SiO2, recoiling O atom, α-quartz structure, bonded to 2 Si, 180-atom cell at 0 K, kicked about 3° off [10-10], 28° from pointing at a bonded neighbour, on a line that passes 0.8 Å from the Si atom 1.4 Å ahead, one trajectory after a recoil of 35.7 eV | PBEsol on r2SCAN geometries (remark: not checked against measurements) | trajectory maximum of E_pot − E_pot(perfect crystal) 23.12 eV
thermal ALD of ZrSi2 on Si-terminated ZrSi2(021) (axes c < a < b) from ZrBr4, then SiH3CH3, doses: 10 Pa for 2 s then 100 Pa for 10 s, with 5 s purges | a mean-field microkinetic model on r2SCAN+rVV10//rev-vdW-DF2 (worse than guessing on published processes) (remark: this model missed its lab check; saturation is unsure, as dense layers rebuild the surface; no growth of ZrSi2, with solid C favoured; that may be false, as this functional puts deposition too far uphill; not yet steady) | net number of Si atoms deposited per unit area per cycle at 400 °C 0.013 atoms/nm² | net number of Zr atoms deposited per unit area per cycle at 400 °C 0.0064 atoms/nm²
WCl5 on Ge(100)-(2×1) with each dimer atom capped by a single H, molecular adsorption, coverage 0.78 nm⁻² | ωB97M-V//r2SCAN+rVV10 (remark: not checked against measurements) | E_slab+ads − E_slab − E_ads,free -0.96 eV
HfSiO4 (I41/amd), Sc on Hf's site, charge 0, spin 1/2, about C1 symmetry, nucleus: Si with 4 O at 1.59 to 1.67 Å, 1.67 Å from the atom with the most spin | DD-PBE0 on HSE06 geometries (remark: a lower, rearranged state exists) | spin density integrated over the atom's Voronoi cell -0.011 electrons
amorphous gallium zinc oxide with an atomic Ga:Zn ratio of 5:1, O atom (bonded to 2 Ga and 1 Zn at 1.83 to 2.06 Å), quenched structure 6, no defects | r2SCAN with semicore states (remark: such values missed their lab check; a learned potential made the glass) | C_Q(¹⁷O) -3.82 MHz
solution equilibrium [V(H2O)6]^3+ + C2H4O7P2^4- <=> [V(C2H5O7P2)(OH)(H2O)3]^- + 2 H2O (water as solvent), ligand, in any protonation state: 1-hydroxyethane-1,1-diphosphonate | ωB97M-V/C-PCM//B3LYP-D4 with no outer waters (remark: the same calculation in ωB97M-V/SMD missed its lab check) | common logarithm of the equilibrium binding constant at 25 °C 81.4
Si3N4(0001) (beta phase) with surface concentrations of 6.0 × 10¹⁴ F/cm² and 6.0 × 10¹⁴ NH/cm², ligand transfer F* + Hacac → acac* + HF, which hands acac to a top Si atom (originally bonded to 3 N and 1 F), in-plane supercell area: 1.50 nm2 | RPBE//r2SCAN+rVV10 (remark: not checked against measurements) | initial-state adsorption energy E_ads (negative values indicate binding) 0.19 eV | reaction energy at infinite separation of both reactants and products 1.38 eV | reaction energy from the separated reactants to the adsorbed products, before desorption 1.42 eV | desorption energy of the gaseous reaction product -0.04 eV
hydroxylated m-HfO2(-111) slab with 2.3 singly coordinated and 2.3 bridge-bonded OH groups per nm² of surface, C atom (bonded to 3 H and Si; one of 3 alike) of intact adsorbed SiMe3(OMe), θ = 0.76 nm⁻² | PBEsol ΔSCF on r2SCAN+rVV10 geometries (remark: not checked against measurements; at best metastable, as a reacted form is lower) | C 1s CLS relative to the C bound to 3 H and Si in gas-phase SiMe3(OMe) 0.01 eV
H-terminated Si(100)-(2×1) with one H per dimer atom, reaction Si-H* + InMe2(dmp) → Si-InMe(dmp)* + CH4 (ligand exchange on a hydrogen-ended surface; dmp = 3-dimethylaminopropyl), computational cell spanning 1.18 nm^2 | HSE06-D3(BJ)//r2SCAN+rVV10 (remark: not checked against measurements) | initial-state adsorption energy ΔE_ads (negative if energetically favourable) -0.68 eV | energy of reaction ΔEr (reactants and products both separated) -1.61 eV | final-state energy with the by-product desorbed, referenced to the isolated reactants (best site found) -1.68 eV | reaction energy from isolated reactants to adsorbed products (before desorption) -1.50 eV
*N2O → *N2 + *O on Rh(111) predosed with oxygen to 9.9 atoms nm⁻², periodic surface cell of 1.01 square nanometres | optB88-vdW//rev-vdW-DF2 (remark: the same calculation in rev-vdW-DF2 missed its lab check on clean surfaces' barriers; the barrier may be far too high, as the path may not begin at the reactant's lowest pose; the layer rearranges into a higher form than its reference, and a lower one may exist; the search may have missed a lower arrangement of the layer; it binds differently on the clean surface) | coverage-induced shift of the transition-state energy from its clean-surface value, both relative to the gas phase 1.24 eV
AlN(10-10), with one NH2 on each top Al and one H on each top N, band of the rock of NH2 bonded to Al and Mo (one mode per cell) at the reacting site after the step N-H* + MoO2Cl2 → N-MoO2Cl* + HCl, 0.9 nm² cell | rev-vdW-DF2 (remark: the product may have lower forms; less sure, as it couples to atoms that were held) | band position (harmonic approximation) 599 1/cm
second transition state of Si-O bond breaking during aqueous etching of SiO2 with H3PO4 (modeled by the Si(OH)3-OSiH3 cluster), 4 further explicit waters, etchant at 1 mol/L, associative path; at this point: Si-O breaks and H transfer | B3LYP-D4/C-PCM | Si–O distance to the leaving group 1.934 Å | magnitude of the imaginary frequency ν‡ 518 1/cm
reaction CoCp2(g) + 5/7 (CH3)3CNH2(g) → Co(s) + 15/7 CpH(g) + 5/7 CH3C(CH2)NH2(g) | ωB97M-V with measured sublimation enthalpies (remark: this method missed its lab check) | ΔH_298K for the reaction 0.44 eV
Ru(Me-amd)2(CO)2 adsorbed on Ru(10-15), Me-amd: N,N'-dimethylacetamidinate | RPBE//rev-vdW-DF2 (remark: the same calculation in rev-vdW-DF2 missed its lab check on binding energies; some starts fell apart, so it may be short-lived) | harmonic Gibbs free energy of adsorption at 10 Pa and 200 °C 0.12 eV
alpha-quartz GeO2, hydrogen in an interstitial position adjacent to the germanium vacancy, charge 0, C1 symmetry, atom: the defect's H, with 1 O as neighbours | DFT-r2SCAN | H...O separation to the closest acceptor toward which the O-H bond is directed 2.01 Å | donor–acceptor distance d(O···O) for the closest acceptor faced by O–H 2.68 Å | donor–hydrogen–acceptor angle for O–H and the nearest acceptor it faces (O) 124 °
tetragonal NbAl3 (I4/mmm), iridium diffusion by exchange with a vacancy, substitutional on the Al site, paired with V_Al | PBEsol on r2SCAN geometries (remark: the same calculation in r2SCAN missed its lab check) | Q at fixed vacancy concentration 1.99 eV
In-Ga-Zn oxide (amorphous, 10:1:1 metal atomic ratio), O atom (bonded to 3 In and 1 Ga; 3.32 Å from the defect) at an O vacancy (charge 0; the missing O was bonded to 2 In, 1 Ga and 1 Zn; nearest metals In at 1.4 Å, Ga at 1.7 Å, In at 2.5 Å, Zn at 2.6 Å and In at 3.5 Å) | DFT-r2SCAN (remark: not checked against measurements; a learned potential made the glass; with the core hole its sign may differ) | initial-state contribution to the O 1s binding energy shift from the average over O atoms in the defect-free film 0.01 eV | O 1s binding energy shift without final-state effects, relative to the same atom in the absence of the defect -0.04 eV
dissociation of adsorbed Si3H8 into adsorbed SiH3SiHSiH3 and H on CH2CHCH2-precovered Co/Si-terminated CoSi(100) (3.4 CH2CHCH2/nm²), periodic surface cell of 1.17 square nanometres | r2SCAN+rVV10//rev-vdW-DF2 (remark: the same calculation in rev-vdW-DF2 missed its lab check on clean surfaces' barriers; the layer rearranges into a higher form than its reference, and a lower one may exist; the slab's lower magnetic state isn't used) | transition-state energy relative to the separately adsorbed products 0.19 eV | apparent activation barrier, referenced to the gas-phase reactant -1.64 eV
Hf-substituted cubic SrTiO3 (Pm-3m) ([Hf] = 6.2×10²⁰ cm⁻³, 3.7% of Ti sites), without spin-orbit coupling, periodic arrangement of neutral dopant atoms, undoped bulk r2SCAN cell dimensions | DFT-r2SCAN (remark: the same calculation in HSE06 missed its lab check; forms that distort the whole host were lower) | computed bandgap shift upon doping, measured between the host-like band edges 0.034 eV
beta-Ga2O3 (C2/m), S on O's site next to a vacancy of O, on the O site with 3 Ga neighbours at a mean 1.91 Å and the O site with 3 Ga neighbours at a mean 1.91 Å, net spin 0 μB at charge +2 and 1 μB at charge +1, in a metastable form at charge +2 | HSE06 + one-dimensional multiphonon theory (remark: one charge is never the lowest (negative U); one vibration describes it poorly; from an extrapolated curve; such values missed their lab check badly, and real capture can be far faster) | direct nonradiative multiphonon electron capture cross section at T = 150 K, initial charge state +2 2.9e-14 cm²
amorphous form of InGaZnO4, O atom (bonded to 1 In and 2 Ga; 3.76 Å from the defect) at an O vacancy with one H 2.7 Å away (charge -1; as H on metal; the missing O was bonded to 1 In and 2 Zn; the metals nearest to the vacant site are Zn at 1.2 Å, Zn at 1.8 Å, In at 2.3 Å, Ga at 2.9 Å and Ga at 2.9 Å) | LAK on r2SCAN geometries (remark: such values missed their lab check; a learned potential made the glass; metals trap two of the electrons, and in HSE06 such forms are almost never as stable as charge +1) | C_Q(¹⁷O) 4.22 MHz
the aqueous cleavage of the Ge-H bond of GeH2(GeH3)-H (a cluster model of germanium) by water (helped by NH3), 3 further explicit waters, etchant at 1 mol/L, direct path with no adduct | ωB97M-V/SMD//B3LYP-D4 (remark: this method missed its lab check) | complexation free energy at 25 °C (reactant complex minus separated reactants) 28.5 kJ mol⁻¹ | G(TS) − ΣG(isolated reactants) at 25 °C for Ge–O formation and Ge–H scission with H transfer 149.9 kJ mol⁻¹ | ΔG of the product complex vs. separated reactants (25 °C) 30.9 kJ mol⁻¹
Hf on Si's site near the interface of HfO2 on Si(001), 0.4 Å into the amorphous HfO2 from interface 2, the lower (001) face of Si against HfO2, at a site bonded to 2 O + 2 Si | HISS (remark: one site in one model; shallow levels aren't counted; includes a wider rearrangement of the stack) | thermodynamically stable charge state with the Fermi level at the Si valence band maximum 2 e | most stable charge state for a Fermi level at the Si conduction-band edge 0.00 e
cubic Mg3CdTe4 (P-43m), tin replacing cadmium, ordered phase of the alloy | DFT-HSE06 | PL band width W(300 K) for electron capture by the +1 state 0.35 eV
interstitial N near the a-Al2O3/a-InGaZn4O7 interface, in a-InGaZn4O7, 1.7 Å from interface 1, nearest neighbours 1 Al + 2 O (q = +3) and 1 O + 3 Zn (q = -1) | DFT-r2SCAN (remark: one site in one model; one charge is only metastable; the glass itself may hold the carrier; not converged with the cell's size; its depth differs with its charge; the same calculation in HSE06 missed its lab check) | thermodynamic transition level ε(+2/+1) relative to the valence band maximum of amorphous InGaZn4O7 1.78 eV | thermodynamic transition level ε(+2/0) relative to the valence band maximum of amorphous InGaZn4O7 1.51 eV
amorphous indium zinc oxide with an atomic In:Zn ratio of 5:1, O atom (bonded to 3 In; 3.96 Å from the defect) at interstitial H (charge +1; as a hydroxyl; nearest metals In at 2.6 Å, In at 2.6 Å, In at 2.6 Å, In at 2.8 Å and In at 3.4 Å) | LAK on r2SCAN geometries (remark: such values missed their lab check; a learned potential made the glass) | C_Q(¹⁷O) 4.99 MHz
cubic Al8SbAs7 (F-43m), fluorine replacing arsenic, ordered alloy, 24g, 4 Al first neighbours averaging 2.47 Å, elemental-reservoir limit with zero chemical potential offsets | rev-vdW-DF2 with HSE06 band edges (remark: not checked against measurements) | defect formation energy at mid-gap -1.92 eV | lowest-formation-energy charge state at midgap 0.00 e
TiN(111) with a full NH adlayer extending the nitrogen sublattice, surface Ti atom (bonded to 6 N, and to N of the adsorbate; 0.8 Å below the adsorbate-free surface's top heavy atom) beside adsorbed atomic N, θ = 1.08 nm⁻² | RPBE ΔSCF on r2SCAN+rVV10 geometries (remark: its lab check passed, but had no case like this; an idealized termination; a bond of the surface opens) | titanium 2p3/2 core-electron binding energy shift (ΔCEBE) from the same level in the substrate 0.15 eV
Ga interstitial in a-Cu50Ta50, seeded in the largest open-volume sites and relaxed, site-averaged | DFT-r2SCAN (remark: a learned potential made the glass) | net Bader charge on Ga at the saddle point of the lowest-barrier jump -0.22 e | Bader volume of Ga at the saddle point of the lowest-barrier hop 14.7 Å3 | magnetic moment of Ga at the saddle point of the lowest-barrier hop 0 Bohr magnetons | distance from Ga to its nearest atom at the easiest hop's saddle 2.27 Å
magnesium and silicon co-doped Al0.67Sc0.33N, hexagonal BN-like polymorph with planarity enforced, 4.17% and 4.17% of cation sites respectively, no applied stress, one SQS realization with cell contents Al28Sc16Si2Mg2N48 | DFT-r2SCAN (remark: the same calculation in HSE06 missed its lab check) | computed energy gap (counting any defect levels) 1.99 eV
In-Ga-Zn oxide (amorphous, 3:1:1 metal atomic ratio), O atom (bonded to 3 In, 1 Ga and 1 Zn; 3.43 Å from the defect) at an O vacancy holding one H (charge -1; as H on metal; the missing O was bonded to 4 In; nearest metals In at 2.1 Å, In at 2.1 Å, In at 2.5 Å, In at 2.6 Å and In at 2.8 Å) | LAK on r2SCAN geometries (remark: such values missed their lab check; a learned potential made the glass; it may ionize in a larger cell; metals trap two of the electrons, and in HSE06 such forms are almost never as stable as charge +1) | C_Q(¹⁷O) 1.57 MHz
C substituting for Si at the coincidence interface of C54 TiSi2(001) with bcc Ta(110), one solute atom per 1.18 nm², matched at 6:15 surface cells, rotated by 10.7°, Ta strained by 1.6% and 0.2%, with a the shortest axis and c the longest | DFT-r2SCAN (remark: this method missed its lab check; an idealized interface, with no sites tried inside the Ta; a lower, rearranged form isn't counted; the conductor would break within itself first) | solute-induced change in the work of separation per solute atom in the Rice-Wang model, solute on the Ta side after fracture (negative = embrittling) -1.43 eV | change in ideal work of separation per area, solute remaining on the Ta surface -0.19 J/m²